Simulation summary

r2SCAN predicts that CdHg2Te3 (P-3m1, No. 164) has a lattice constant a of 4.308 angstrom, a unit-cell edge length c of 10.55 angstrom, a crystal density of 8.776 g/cm³ and an average nearest-neighbor distance of 3.031 angstrom.
PBEsol predicts that L21 Co2FeAl has a lattice constant a of 5.624 angstrom, a crystal density of 7.494 g/cm³, an average nearest-neighbor distance of 2.435 angstrom, a shortest bond length from Al to its first coordination sphere of 2.435 angstrom and a longest Al–neighbour distance in the first coordination sphere of 2.435 angstrom. When Co2FeAl (Fm-3m) is measured, a = 5.73 Å (bulk).